{"compound": "Ba2ZrTaO6", "space_group": "Fm-3m", "method": "LAK", "remark": "doubtful: it includes the strain energy of another functional's geometry", "mixing enthalpy with respect to Pm-3m BaTaO3 and Pm-3m BaZrO3 [meV per atom]": -8.572}